formula & case & theory & remark & result \\
\hline
Zn_Hf near the a-HfO2/a-InGaZn4O7 interface & 1.9 Å into the amorphous HfO2 from interface 2, at a site bonded to 8 O & r²SCAN & one site in one model; shallow levels aren't counted; includes a wider rearrangement of the stack & q(E_F = E_VBM), a-InGaZn4O7 0.00 e; stable charge state at the CBM of amorphous InGaZn4O7 -2 e \\
near-interface N_O plus H in an a-Al2O3/a-InGaZn4O7 stack & 6.4 Å into the amorphous InGaZn4O7 from interface 1 & HISS & one site in one model; shallow levels aren't counted; includes a wider rearrangement of the stack; a more oxidized form may be more stable & q(E_F = E_VBM), a-InGaZn4O7 6 e \\